Computed values

Q: What does B2GP-PLYP-D3(BJ)//ωB97X-D3(BJ) give for the gas-phase dissociative ionization e⁻ + BaMe → Ba⁺ + CH3 + 2 e⁻ (remark: not checked against measurements)?
A: The thermochemical threshold energy at 0 K is 6.87 eV.

Task: estimate the r²SCAN + transition-state theory with r²SCAN vibrations result for Al3Zr4 (space group P6/mmm) (exactly stoichiometric) (remark: this method missed its lab check on diffusion in compounds; leaves out a mechanism that could be faster; uses lower magnetic states in which it wasn't relaxed; a lower path may exist).
Answer: Arrhenius activation energy at 300 °C of the net-transport (not tracer) diffusivity of whole formula units (in the basal plane) 4.94 eV, log10 of the net-transport (not tracer) diffusivity of whole formula units in cm²/s at 100 °C (in the basal plane) -66.6, log10 of the net-transport (not tracer) diffusivity of whole formula units in cm²/s at 300 °C (in the basal plane) -43.4, log10 of the net-transport (not tracer) diffusivity of whole formula units in cm²/s at 400 °C (in the basal plane) -36.9, prefactor of the net-transport (not tracer) diffusivity of whole formula units (in the basal plane) 1 cm²/s and activation volume of the net-transport (not tracer) diffusivity of whole formula units (in the basal plane) 0.80 atomic volumes